Computed values

We ran PBE0-D3(BJ)//ωB97X-D3(BJ) on the reactant complex (RC) for the insertion reaction YCl3 + SiF2 → Y(SiClF2)Cl2 in the gas phase (singlet spin state) (remark: not checked against measurements) and found that its enthalpy at 298 K relative to the separated reactants is -113.1 kJ/mol.

When the product complex of the gas-phase protolysis TaH3Cp2 + PH3 → TaH3(PH2)Cp + CpH (singlet) is calculated with ωB97M-V//ωB97X-D3(BJ) (remark: not checked against measurements), the enthalpy at 298 K relative to the separated reactants is 159.5 kJ/mol.

We ran PBE0-D3(BJ)//ωB97X-D3(BJ) on the reactant complex of the gas-phase reaction Mo(MeCp)(CO)2(NO) + SiH(OSiH3)3 → MoH(CO)2(NO) + Si(OSiH3)3(cyclo[C(CH3)CHCHCHCH]) (singlet; second reactant: a molecular model of a hydride; surface modeled: silica) (remark: not checked against measurements) and found that its enthalpy at 298 K relative to the separated reactants is -23.9 kJ/mol.

We ran ωB97M-V//ωB97X-D3(BJ) on the reactant complex of the gas-phase oxidative addition Rh(C2H4)Cp + H2S → RhH(C2H4)Cp(SH) (singlet) (remark: not checked against measurements) and found that its enthalpy at 298 K relative to the separated reactants is -103.2 kJ/mol.